Relaxed structures from a DFT study of SiHCl2 adsorbed on Si-terminated CoSi2(111) precovered with 4.0 (Cp) per nm²

They can include metastable forms and reference structures, such as a clean host or a free molecule. Learned potentials proposed many of the starting structures, and made any amorphous part.

A slab (C30Cl2Co48H31Si97), relaxed in rev-vdW-DF2 with the first 72 atoms held:
208
Lattice="13.1029 0 0 -6.5515 11.3475 0 0 0 30" pbc="T T F"
Si 4.368 0 6
Si 10.919 0 6
Si 1.092 1.891 6
Si 7.643 1.891 6
Si -2.184 3.783 6
Si 4.368 3.783 6
Si 1.092 5.674 6
Si 7.643 5.674 6
Si -2.184 7.565 6
Si 4.368 7.565 6
Si -5.46 9.456 6
Si 1.092 9.456 6
Co 2.184 0 6.772
Co 8.735 0 6.772
Co -1.092 1.891 6.772
Co 5.46 1.891 6.772
Co 2.184 3.783 6.772
Co 8.735 3.783 6.772
Co -1.092 5.674 6.772
Co 5.459 5.674 6.772
Co -4.368 7.565 6.772
Co 2.184 7.565 6.772
Co -1.092 9.456 6.772
Co 5.459 9.456 6.772
Si 0 0 7.544
Si 6.551 0 7.544
Si 3.276 1.891 7.544
Si 9.827 1.891 7.544
Si 0 3.783 7.544
Si 6.551 3.783 7.544
Si -3.276 5.674 7.544
Si 3.276 5.674 7.544
Si 0 7.565 7.544
Si 6.551 7.565 7.544
Si -3.276 9.456 7.544
Si 3.276 9.456 7.544
Si 2.184 0 9.088
Si 8.735 0 9.088
Si -1.092 1.891 9.088
Si 5.46 1.891 9.088
Si 2.184 3.783 9.088
Si 8.735 3.783 9.088
Si -1.092 5.674 9.088
Si 5.459 5.674 9.088
Si -4.368 7.565 9.088
Si 2.184 7.565 9.088
Si -1.092 9.456 9.088
Si 5.459 9.456 9.088
Co 0 0 9.861
Co 6.551 0 9.861
Co 3.276 1.891 9.861
Co 9.827 1.891 9.861
Co 0 3.783 9.861
Co 6.551 3.783 9.861
Co -3.276 5.674 9.861
Co 3.276 5.674 9.861
Co 0 7.565 9.861
Co 6.551 7.565 9.861
Co -3.276 9.456 9.861
Co 3.276 9.456 9.861
Si 4.368 0 10.633
Si 10.919 0 10.633
Si 1.092 1.891 10.633
Si 7.643 1.891 10.633
Si -2.184 3.783 10.633
Si 4.368 3.783 10.633
Si 1.092 5.674 10.633
Si 7.643 5.674 10.633
Si -2.184 7.565 10.633
Si 4.368 7.565 10.633
Si -5.46 9.456 10.633
Si 1.092 9.456 10.633
Si 0.008 0.016 12.169
Si 3.288 1.906 12.172
Si 9.822 1.887 12.167
Si -0.003 3.768 12.165
Si 6.549 3.792 12.175
Si 3.272 5.693 12.169
Si 9.815 5.669 12.173
Si 0.002 7.568 12.178
Si 6.576 7.597 12.177
Si 3.267 9.442 12.174
Si -3.25 9.461 12.171
Si -0.017 11.323 12.182
Co 10.916 -0.001 12.945
Co 1.11 1.889 12.946
Co 7.637 1.886 12.914
Co 4.37 3.829 12.947
Co 10.916 3.773 12.948
Co 1.097 5.662 12.931
Co 4.348 0.001 12.988
Co 7.621 5.69 12.955
Co -2.184 7.57 12.963
Co 4.395 7.552 12.959
Co 1.089 9.445 13.006
Co -5.415 9.508 12.97
Si 5.456 1.903 13.641
Si -1.089 5.661 13.616
Si 5.476 9.466 13.613
Si 8.718 0.003 13.664
Si 12.001 1.892 13.693
Si 2.185 3.799 13.713
Si 8.725 3.776 13.671
Si -4.362 7.569 13.66
Si 2.194 7.554 13.676
Si -1.1 9.456 13.731
Si 2.207 0.022 13.797
Si 5.472 5.691 13.783
Si 7.617 1.842 15.229
Si 1.074 1.91 15.183
Si 4.367 3.867 15.226
Si 1.079 5.679 15.249
Si 4.27 11.293 15.247
Si 10.848 3.706 15.278
Si 7.623 5.664 15.261
Si -2.158 7.572 15.334
Si 4.387 7.553 15.286
Si -5.315 9.475 15.272
Si -2.166 11.309 15.328
Si 1.046 9.414 15.424
Co 5.435 1.949 15.893
Co -1.124 5.627 15.862
Co -4.349 7.544 15.927
Co 2.216 7.555 15.942
Co 5.54 9.446 15.856
Co 2.112 11.313 15.942
Co 11.981 1.817 16.01
Co 8.651 3.748 15.961
Co -1.12 9.429 16.018
Co 2.18 3.761 16.071
Co 2.197 0.044 16.283
Co 5.468 5.665 16.298
Si 6.509 11.317 16.419
Si 3.341 1.957 16.527
Si -0.064 3.807 16.605
Si 9.838 5.644 16.642
Si 3.205 5.688 16.638
Si 6.603 7.602 16.574
Si 9.78 1.836 16.69
Si 6.547 3.725 16.66
Si 3.372 9.475 16.748
Si 6.464 0.061 16.848
Si 0.027 7.478 16.791
Si -3.275 9.396 16.976
C 1.065 0.398 18.048
C -0.175 1.331 17.969
C 1.9 2.717 17.999
C 8.301 3.703 18.049
C 2.297 1.217 18.096
C 0.367 2.752 18.154
H 4.763 0.274 18.395
C 9.15 2.483 18.444
C 9.153 4.931 18.375
Si 5.179 5.953 18.532
H -4.829 8.759 18.646
C 5.815 0.193 18.727
H 12.155 1.025 18.68
H 2.433 3.339 18.721
H 7.403 3.744 18.709
C 0.086 7.174 18.74
C 3.676 9.591 18.682
H -5.585 10.903 18.735
H -0.499 5.004 18.763
H 8.564 5.766 18.769
H -2.871 6.964 18.821
H 3.016 0.956 18.881
H 8.58 1.663 18.897
H 4.16 6.96 18.932
H 3.244 8.597 18.921
C -3.783 9.032 18.906
H -0.916 7.563 18.997
H 5.85 8.978 19.023
H 0.065 3.139 19.141
C 0.204 5.748 19.108
H 6.16 2.385 19.198
H 1.881 10.876 19.245
C 10.211 3.059 19.297
C 10.199 4.412 19.274
C 5.041 9.657 19.272
C -3.081 7.834 19.429
H -0.899 9.394 19.399
C 2.93 10.648 19.407
C 6.231 1.361 19.54
C 1.153 7.823 19.533
H 1.302 8.892 19.575
Cl 4.509 4.278 19.673
C -0.586 10.398 19.65
H -2.225 5.053 19.834
H 10.915 2.45 19.864
Cl 6.723 6.597 19.876
C 1.235 5.583 19.984
C -3.79 9.946 20.093
H -4.263 10.92 20.155
C 1.823 6.88 20.254
C 5.054 10.595 20.262
C 3.744 11.216 20.341
H 1.55 4.649 20.45
C -2.743 8.014 20.735
C 6.61 0.933 20.776
C -0.109 10.84 20.846
H 2.65 7.062 20.941
H 5.898 10.815 20.918
H 10.003 0.64 21.053
C -3.204 9.321 21.149
H -2.203 7.305 21.364
H 6.961 1.568 21.59
H 0.101 10.222 21.719
H -3.095 9.738 22.15

A slab (C30Cl2Co48H31Si97), relaxed in rev-vdW-DF2 with the first 72 atoms held:
208
Lattice="13.1029 0 0 -6.5515 11.3475 0 0 0 30" pbc="T T F"
Si 4.368 0 6
Si 10.919 0 6
Si 1.092 1.891 6
Si 7.643 1.891 6
Si -2.184 3.783 6
Si 4.368 3.783 6
Si 1.092 5.674 6
Si 7.643 5.674 6
Si -2.184 7.565 6
Si 4.368 7.565 6
Si -5.46 9.456 6
Si 1.092 9.456 6
Co 2.184 0 6.772
Co 8.735 0 6.772
Co -1.092 1.891 6.772
Co 5.46 1.891 6.772
Co 2.184 3.783 6.772
Co 8.735 3.783 6.772
Co -1.092 5.674 6.772
Co 5.459 5.674 6.772
Co -4.368 7.565 6.772
Co 2.184 7.565 6.772
Co -1.092 9.456 6.772
Co 5.459 9.456 6.772
Si 0 0 7.544
Si 6.551 0 7.544
Si 3.276 1.891 7.544
Si 9.827 1.891 7.544
Si 0 3.783 7.544
Si 6.551 3.783 7.544
Si -3.276 5.674 7.544
Si 3.276 5.674 7.544
Si 0 7.565 7.544
Si 6.551 7.565 7.544
Si -3.276 9.456 7.544
Si 3.276 9.456 7.544
Si 2.184 0 9.088
Si 8.735 0 9.088
Si -1.092 1.891 9.088
Si 5.46 1.891 9.088
Si 2.184 3.783 9.088
Si 8.735 3.783 9.088
Si -1.092 5.674 9.088
Si 5.459 5.674 9.088
Si -4.368 7.565 9.088
Si 2.184 7.565 9.088
Si -1.092 9.456 9.088
Si 5.459 9.456 9.088
Co 0 0 9.861
Co 6.551 0 9.861
Co 3.276 1.891 9.861
Co 9.827 1.891 9.861
Co 0 3.783 9.861
Co 6.551 3.783 9.861
Co -3.276 5.674 9.861
Co 3.276 5.674 9.861
Co 0 7.565 9.861
Co 6.551 7.565 9.861
Co -3.276 9.456 9.861
Co 3.276 9.456 9.861
Si 4.368 0 10.633
Si 10.919 0 10.633
Si 1.092 1.891 10.633
Si 7.643 1.891 10.633
Si -2.184 3.783 10.633
Si 4.368 3.783 10.633
Si 1.092 5.674 10.633
Si 7.643 5.674 10.633
Si -2.184 7.565 10.633
Si 4.368 7.565 10.633
Si -5.46 9.456 10.633
Si 1.092 9.456 10.633
Si 6.564 0.023 12.142
Si 3.293 1.934 12.146
Si 9.845 1.879 12.143
Si 0.022 3.823 12.147
Si -3.265 5.708 12.149
Si -3.307 9.456 12.149
Si 3.292 9.475 12.138
Si 6.537 11.306 12.13
Si 6.538 3.778 12.152
Si 3.255 5.64 12.152
Si 0.001 7.558 12.152
Si 6.577 7.587 12.15
Co 1.093 1.905 12.873
Co 4.375 7.573 12.889
Co 4.383 0.045 12.991
Co 7.667 1.909 13.038
Co -2.156 3.827 12.986
Co 7.659 5.699 12.994
Co -2.188 7.605 13.047
Co 1.119 9.488 13.001
Co 4.352 3.805 13.078
Co 1.116 5.68 13.071
Co 7.607 9.465 13.13
Co 4.413 11.32 13.086
Si 2.179 0.04 13.471
Si -1.064 1.915 13.481
Si 8.752 3.797 13.513
Si 5.464 5.703 13.524
Si 2.218 7.577 13.529
Si -1.094 9.482 13.513
Si 8.76 0.012 13.566
Si 5.467 1.908 13.587
Si -1.087 5.702 13.588
Si 8.731 7.563 13.639
Si 2.133 3.712 13.697
Si 5.417 9.36 13.698
Si 0.83 1.467 15.163
Si 10.544 3.185 15.227
Si 4.151 7.158 15.153
Si 0.648 8.822 15.198
Si -2.575 10.707 15.226
Si 7.265 1.211 15.31
Si 7.346 5.015 15.26
Si 4.077 10.716 15.315
Si 4.031 3.179 15.362
Si 0.745 5.119 15.37
Si -2.553 6.926 15.395
Si 7.27 8.847 15.391
Co 11.68 1.28 15.591
Co 8.36 3.084 15.617
Co -1.499 8.819 15.64
Co -4.785 10.763 15.559
Co 5.063 1.23 15.707
Co -1.447 5.029 15.696
Co 5.12 5.129 15.679
Co 1.887 7.039 15.713
Co 1.85 10.617 15.701
Co 8.352 6.917 15.812
Co 1.877 3.261 16.084
Si 3.015 5.225 16.446
Co 5.144 8.901 16.427
Si 2.895 1.166 16.6
Si 9.495 1.282 16.552
Si -0.434 3.137 16.596
Si 6.183 3.187 16.628
Si 6.222 6.9 16.562
Si 2.911 8.848 16.552
Si -0.399 10.703 16.589
Si 6.29 10.917 16.611
Si 9.489 4.982 16.681
Si -0.341 7.011 16.707
Si -3.675 8.924 16.663
C 2.012 10.38 17.78
C 1.666 2.814 18.12
C 9.267 0.328 18.255
C 0.554 10.443 18.284
C 2.183 1.396 18.363
C 0.167 2.777 18.411
H 2.467 9.547 18.393
H 1.017 5.006 18.491
H 10.286 0.127 18.617
H 10.514 2.614 18.605
C 6.183 3.295 18.579
H 8.36 4.169 18.562
C 9.378 4.588 18.592
H -1.427 6.182 18.628
C -0.451 6.722 18.647
H -2.841 8.072 18.64
Si 5.092 8.465 18.627
C -3.45 9 18.598
C 0.977 0.596 18.71
H 2.237 3.567 18.672
H 0.215 9.466 18.667
H -1.779 10.549 18.697
C -0.123 1.401 18.813
H 7.122 2.757 18.807
H 4.833 1.527 18.943
H 2.943 1.307 19.143
H -0.235 3.549 19.076
C 10.301 3.549 19.117
H 6.81 5.45 19.051
C 0.587 5.769 19.122
H -5.529 10.914 19.061
H 12.008 1.065 19.171
C 5.044 2.563 19.182
C 6.113 4.637 19.224
H 6.086 7.534 19.247
C -2.652 10.119 19.174
C 7.183 0.135 19.345
C 8.352 0.807 19.326
Cl 3.357 7.421 19.273
H 7.753 8.108 19.504
C 9.427 5.647 19.631
H 8.834 6.551 19.605
C -4.542 8.825 19.597
C -0.546 7.695 19.784
H -1.264 8.503 19.863
H 8.626 1.606 20.019
H 6.381 0.32 20.059
C 4.396 3.375 20.062
C 5.067 4.661 20.093
Cl 5.119 9.966 20.142
C 10.794 3.951 20.321
C 0.971 6.086 20.385
C -3.162 10.467 20.387
C -2.856 5.255 20.642
H 3.531 3.105 20.67
H 4.776 5.505 20.715
C -4.333 9.655 20.654
C 0.26 7.279 20.798
H -1.62 3.39 20.955
H 1.722 5.562 20.977
H -2.766 11.236 21.052
H -2.638 5.822 21.546
H -4.96 9.723 21.542
H 0.346 7.758 21.773

A slab (C30Cl2Co48H31Si97), relaxed in rev-vdW-DF2 with the first 72 atoms held:
208
Lattice="13.1029 0 0 -6.5515 11.3475 0 0 0 30" pbc="T T F"
Si 4.368 0 6
Si 10.919 0 6
Si 1.092 1.891 6
Si 7.643 1.891 6
Si -2.184 3.783 6
Si 4.368 3.783 6
Si 1.092 5.674 6
Si 7.643 5.674 6
Si -2.184 7.565 6
Si 4.368 7.565 6
Si -5.46 9.456 6
Si 1.092 9.456 6
Co 2.184 0 6.772
Co 8.735 0 6.772
Co -1.092 1.891 6.772
Co 5.46 1.891 6.772
Co 2.184 3.783 6.772
Co 8.735 3.783 6.772
Co -1.092 5.674 6.772
Co 5.459 5.674 6.772
Co -4.368 7.565 6.772
Co 2.184 7.565 6.772
Co -1.092 9.456 6.772
Co 5.459 9.456 6.772
Si 0 0 7.544
Si 6.551 0 7.544
Si 3.276 1.891 7.544
Si 9.827 1.891 7.544
Si 0 3.783 7.544
Si 6.551 3.783 7.544
Si -3.276 5.674 7.544
Si 3.276 5.674 7.544
Si 0 7.565 7.544
Si 6.551 7.565 7.544
Si -3.276 9.456 7.544
Si 3.276 9.456 7.544
Si 2.184 0 9.088
Si 8.735 0 9.088
Si -1.092 1.891 9.088
Si 5.46 1.891 9.088
Si 2.184 3.783 9.088
Si 8.735 3.783 9.088
Si -1.092 5.674 9.088
Si 5.459 5.674 9.088
Si -4.368 7.565 9.088
Si 2.184 7.565 9.088
Si -1.092 9.456 9.088
Si 5.459 9.456 9.088
Co 0 0 9.861
Co 6.551 0 9.861
Co 3.276 1.891 9.861
Co 9.827 1.891 9.861
Co 0 3.783 9.861
Co 6.551 3.783 9.861
Co -3.276 5.674 9.861
Co 3.276 5.674 9.861
Co 0 7.565 9.861
Co 6.551 7.565 9.861
Co -3.276 9.456 9.861
Co 3.276 9.456 9.861
Si 4.368 0 10.633
Si 10.919 0 10.633
Si 1.092 1.891 10.633
Si 7.643 1.891 10.633
Si -2.184 3.783 10.633
Si 4.368 3.783 10.633
Si 1.092 5.674 10.633
Si 7.643 5.674 10.633
Si -2.184 7.565 10.633
Si 4.368 7.565 10.633
Si -5.46 9.456 10.633
Si 1.092 9.456 10.633
Si 0.001 0.015 12.168
Si 3.268 1.904 12.172
Si 9.818 1.88 12.171
Si -0.009 3.783 12.165
Si 6.542 3.778 12.178
Si 3.285 5.692 12.171
Si 9.811 5.657 12.172
Si -0.002 7.578 12.169
Si 6.569 7.579 12.175
Si -3.256 9.465 12.168
Si 3.284 9.462 12.18
Si -0.013 11.332 12.177
Co 1.071 1.901 12.944
Co 7.638 1.872 12.928
Co 1.105 5.683 12.919
Co -5.433 9.485 12.937
Co 4.357 0.007 12.98
Co 10.932 0.024 12.991
Co 4.366 3.814 12.958
Co 10.918 3.757 12.966
Co 7.615 5.675 12.956
Co -2.188 7.566 12.963
Co 4.4 7.559 12.962
Co 1.093 9.455 12.977
Si 5.45 1.899 13.649
Si -1.087 5.667 13.595
Si 8.733 7.561 13.646
Si 5.48 9.469 13.632
Si 2.196 0.016 13.726
Si 2.182 3.801 13.688
Si 8.714 3.765 13.674
Si 2.206 7.581 13.672
Si -1.099 9.464 13.696
Si 2.175 11.346 13.701
Si 11.997 1.899 13.779
Si 5.456 5.68 13.789
Si 1.092 1.901 15.178
Si 1.068 5.788 15.204
Si -5.345 9.435 15.225
Si 10.859 -0.001 15.303
Si 7.597 1.811 15.253
Si 10.799 3.723 15.274
Si 4.296 3.844 15.26
Si 7.605 5.655 15.261
Si -2.175 7.618 15.332
Si 4.397 7.582 15.288
Si 4.348 0 15.356
Si 1.044 9.457 15.36
Co -1.146 5.651 15.837
Co 5.409 1.956 15.904
Co 8.747 7.524 15.915
Co 5.551 9.466 15.882
Co 8.635 3.726 15.954
Co 2.105 3.84 16.022
Co 2.233 7.632 15.952
Co -1.104 9.485 15.967
Co 2.141 11.302 15.996
Co 2.152 0.012 16.071
Co 11.982 1.898 16.237
Co 5.44 5.66 16.291
Si -0.042 3.862 16.419
Si 6.555 11.318 16.474
Si 3.282 1.946 16.631
Si 6.531 3.737 16.65
Si 3.184 5.733 16.606
Si 6.607 7.591 16.584
Si 9.824 5.63 16.677
Si -0.008 7.517 16.697
Si 9.733 1.842 16.786
Si 3.428 9.525 16.844
Si 6.492 0.088 16.893
Si -3.291 9.432 16.861
C 1.125 0.656 18.037
C -0.239 2.7 18.041
C 1.247 3.146 17.962
C 8.157 3.693 18.029
C -0.307 1.236 18.067
C 2.082 1.863 18.159
C 9.026 4.917 18.373
C 8.964 2.464 18.497
Si 5.07 5.922 18.524
C -0.05 7.404 18.629
H 5.084 2.373 18.663
H -0.908 3.229 18.726
H 7.26 3.748 18.701
H 1.487 3.95 18.662
H 8.408 5.768 18.683
H -4.819 9.179 18.662
H -1.555 11.053 18.658
C 5.938 0.273 18.819
H 12.084 0.766 18.752
H -0.984 7.966 18.835
C -3.722 9.255 18.817
C 3.93 9.62 18.779
H -5.307 11.231 18.796
H 8.343 1.644 18.88
H 4.231 7.093 18.868
H -0.865 5.327 19.019
H -3.278 7.036 18.992
H 3.412 8.675 19.041
H 6.032 8.722 18.95
H 1.467 9.026 18.992
H 2.586 1.875 19.143
C -0.098 6.058 19.248
C 5.638 1.661 19.261
C 1.13 8.033 19.255
C 5.329 9.477 19.286
C 9.926 4.398 19.426
C 9.898 3.046 19.49
Cl 3.928 4.427 19.544
C -3.209 8.013 19.451
H 2.358 11.082 19.545
C 3.376 10.711 19.617
H 2.973 0.022 19.733
C -3.377 10.307 19.822
Cl 6.561 6.192 20.033
C 0.095 11.046 19.993
H -2.569 5.041 20.063
C 0.917 5.943 20.15
H 0.352 10.001 20.112
H 10.493 2.436 20.169
C 1.69 7.173 20.152
C 5.519 10.322 20.337
C 6.151 1.877 20.504
C 4.308 11.097 20.536
C -2.647 8.304 20.656
H 1.129 5.079 20.779
H 2.572 7.354 20.766
C -2.759 9.729 20.888
H 6.422 10.386 20.946
C 6.774 0.651 20.96
H 6.085 2.808 21.067
H 10.711 0.488 21.325
H -2.174 7.591 21.331
H -2.392 10.254 21.768
H 7.237 0.504 21.937

A slab (C30Cl2Co48H31Si97), relaxed in rev-vdW-DF2 with the first 72 atoms held:
208
Lattice="13.1029 0 0 -6.5515 11.3475 0 0 0 30" pbc="T T F"
Si 4.368 0 6
Si 10.919 0 6
Si 1.092 1.891 6
Si 7.643 1.891 6
Si -2.184 3.783 6
Si 4.368 3.783 6
Si 1.092 5.674 6
Si 7.643 5.674 6
Si -2.184 7.565 6
Si 4.368 7.565 6
Si -5.46 9.456 6
Si 1.092 9.456 6
Co 2.184 0 6.772
Co 8.735 0 6.772
Co -1.092 1.891 6.772
Co 5.46 1.891 6.772
Co 2.184 3.783 6.772
Co 8.735 3.783 6.772
Co -1.092 5.674 6.772
Co 5.459 5.674 6.772
Co -4.368 7.565 6.772
Co 2.184 7.565 6.772
Co -1.092 9.456 6.772
Co 5.459 9.456 6.772
Si 0 0 7.544
Si 6.551 0 7.544
Si 3.276 1.891 7.544
Si 9.827 1.891 7.544
Si 0 3.783 7.544
Si 6.551 3.783 7.544
Si -3.276 5.674 7.544
Si 3.276 5.674 7.544
Si 0 7.565 7.544
Si 6.551 7.565 7.544
Si -3.276 9.456 7.544
Si 3.276 9.456 7.544
Si 2.184 0 9.088
Si 8.735 0 9.088
Si -1.092 1.891 9.088
Si 5.46 1.891 9.088
Si 2.184 3.783 9.088
Si 8.735 3.783 9.088
Si -1.092 5.674 9.088
Si 5.459 5.674 9.088
Si -4.368 7.565 9.088
Si 2.184 7.565 9.088
Si -1.092 9.456 9.088
Si 5.459 9.456 9.088
Co 0 0 9.861
Co 6.551 0 9.861
Co 3.276 1.891 9.861
Co 9.827 1.891 9.861
Co 0 3.783 9.861
Co 6.551 3.783 9.861
Co -3.276 5.674 9.861
Co 3.276 5.674 9.861
Co 0 7.565 9.861
Co 6.551 7.565 9.861
Co -3.276 9.456 9.861
Co 3.276 9.456 9.861
Si 4.368 0 10.633
Si 10.919 0 10.633
Si 1.092 1.891 10.633
Si 7.643 1.891 10.633
Si -2.184 3.783 10.633
Si 4.368 3.783 10.633
Si 1.092 5.674 10.633
Si 7.643 5.674 10.633
Si -2.184 7.565 10.633
Si 4.368 7.565 10.633
Si -5.46 9.456 10.633
Si 1.092 9.456 10.633
Si 0.014 0.008 12.173
Si 3.288 1.904 12.173
Si 9.827 1.876 12.168
Si 0.012 3.797 12.165
Si 6.55 3.774 12.169
Si -3.273 5.676 12.171
Si 3.292 5.693 12.183
Si -0.015 7.565 12.168
Si 6.568 7.564 12.178
Si -3.288 9.444 12.174
Si 3.267 9.466 12.171
Si -0.008 11.346 12.173
Co 1.102 1.913 12.949
Co 1.101 5.69 12.944
Co 7.647 5.667 12.949
Co 4.389 7.607 12.935
Co 1.08 9.45 12.934
Co 4.391 11.33 12.942
Co 7.637 1.886 12.963
Co -2.178 3.778 12.955
Co 4.376 3.793 12.966
Co -2.193 7.563 13.001
Co 7.626 9.457 12.97
Co -2.193 11.34 12.964
Si 2.178 0.008 13.633
Si -1.087 1.888 13.635
Si 8.735 3.774 13.636
Si -1.078 5.669 13.642
Si 5.457 1.888 13.688
Si 2.192 3.809 13.705
Si 5.467 5.687 13.669
Si 2.189 7.58 13.67
Si 8.728 7.562 13.694
Si -1.092 9.458 13.679
Si 2.185 11.346 13.667
Si 5.472 9.472 13.78
Si 4.409 7.613 15.214
Si 1.059 9.453 15.246
Si 4.395 11.336 15.238
Si 7.635 1.842 15.325
Si 1.135 1.996 15.257
Si 4.392 3.775 15.313
Si 10.892 3.808 15.29
Si 7.68 5.64 15.288
Si 1.11 5.727 15.28
Si -5.452 9.459 15.297
Si -2.195 11.327 15.309
Si -2.163 7.579 15.385
Co 2.154 0.031 15.877
Co -1.08 1.906 15.894
Co 8.713 3.741 15.887
Co -1.071 5.68 15.882
Co 5.472 5.709 15.944
Co 2.22 11.3 15.92
Co 5.454 1.873 15.962
Co -4.36 7.571 15.98
Co 2.242 7.622 15.954
Co -1.096 9.467 15.952
Co 2.225 3.876 16.051
Co 5.462 9.468 16.282
Si 0.01 0.08 16.576
Si -0.033 3.799 16.648
Si 3.321 5.757 16.576
Si 6.6 7.526 16.571
Si 6.574 0.004 16.731
Si 3.268 1.882 16.67
Si 9.839 1.888 16.658
Si -3.25 5.665 16.715
Si 3.249 9.48 16.671
Si 6.501 3.794 16.805
Si 0.067 7.597 16.767
Si -3.276 9.462 16.809
C 2.506 10.855 18.036
C 2.207 3.875 18.146
H -4.379 10.851 18.281
C 9.688 0.884 18.38
C 1.028 10.967 18.439
H 4.707 0.389 18.457
C 2.732 2.489 18.481
C 0.722 3.848 18.475
Si 5.638 9.162 18.509
H 8.759 4.765 18.556
C 9.75 5.244 18.622
H -0.783 6.328 18.604
C -3.531 10.213 18.638
H 10.733 0.804 18.708
H 11.001 3.34 18.672
H 2.771 4.654 18.692
C -0.152 7.237 18.687
C 6.598 3.932 18.778
H 0.578 10.024 18.782
H 2.947 10.128 18.76
H 7.582 3.449 18.926
H 3.673 2.492 19.033
H 0.315 4.727 18.982
H 7.122 6.146 19.03
H 6.811 8.35 18.977
C 1.62 1.799 19.149
C 0.498 2.56 19.149
C -2.442 11.11 19.117
C -2.38 4.265 19.172
H 1.888 6.329 19.184
H -1.86 8.635 19.214
C 8.764 1.404 19.409
C 6.528 5.301 19.361
C 7.611 0.693 19.45
H 5.439 2.111 19.45
C 1.083 6.994 19.477
Cl 4.105 8.08 19.476
C -0.876 8.267 19.473
H 1.699 0.828 19.631
H -0.455 2.255 19.581
C 5.605 3.173 19.576
C -3.41 6.308 19.65
H -4.024 7.195 19.564
C -4.016 9.571 19.895
Cl 5.826 10.767 19.901
H 9.006 2.257 20.045
H -4.874 8.912 19.955
H 6.796 0.883 20.143
C -1.955 4.705 20.391
C 5.62 5.312 20.376
C 5.045 3.991 20.51
C -2.353 11.034 20.471
C 1.062 7.784 20.587
C -0.152 8.571 20.586
C -2.599 5.971 20.688
H -1.245 4.198 21.046
H 5.369 6.169 20.996
C -3.338 10.087 20.955
H 4.887 0.244 21.107
H 4.293 3.702 21.247
H 1.84 7.837 21.348
H -0.438 9.283 21.359
H -2.435 6.561 21.589
H -3.519 9.846 22.002
